{"compound": "Al₄Co₇IrTa₄", "space_group": "Amm2, orthorhombic", "system": "mid pair", "method": "DFT-r2SCAN", "minimum Ir–Ir separation [Å]": 4.223}